FeMn₂Cl₆ [No. 60] | r2SCAN+U | largest altermagnetic splitting between spin-up and spin-down bands: 0.05 eV | average altermagnetic spin splitting: 0.005 eV | altermagnetic (AM) stabilisation energy ΔE = min(E_non-AM) − min(EAM): 9.3 meV per magnetic atom
WCoN₂ [No. 194] | r2SCAN | D_calc: 11.60 g cm⁻³ | E_hull (compound itself excluded from the hull): 117 meV per atom | cohesion energy: 5.80 eV per atom | DOS(EF): 0.03 per eV per atom
GdCu4Ag [F-43m] | r2SCAN | average binding energy Eb of H in the voids of the host lattice: -0.06 eV per atom | ΔV/V0 on H insertion: 7.5 % | hydrogen atoms accommodated per host formula unit: 2 | ΔE vs. competing phases (H-filled host): 147 meV per atom | average binding energy Eb of the hydrogen filling the structure: -0.06 eV
TaMnCsS₄ [No. 82] | r2SCAN | net magnetic moment μ: 0.0 μ_B/atom
Ru₂BaO₆ [No. 38] | r2SCAN | E_f: -1.6 eV per atom
V₂Ag₃F₁₄ [No. 12] | r2SCAN+U | E_f: -2.2 eV per atom
MnZnF₅ [No. 2] | r2SCAN | maximum local moment m_max: 3.24 μ_B | saturation magnetization: 0.54 T | energy of the lowest non-ferromagnetic order relative to the ferromagnetic state: 1 meV per magnetic atom
ordered InI₀.₅Cl₀.₅ [No. 38] | r2SCAN | computed direct gap Eg^dir: 1.60 eV